Ba4GeP4 (No. 218), (210) surface plane / r²SCAN+rVV10 (remark: may be polar) / surface energy σ 0.76 J m-2
Fe11Si5 (No. 221), (211) surface plane / r2SCAN / surface energy σ 2.11 J m-2